With PBEsol, we obtain for Y2TaNbO8 [#1] a mean interatomic distance between tantalum and its 7 nearest neighbouring atoms of 2.058 Å.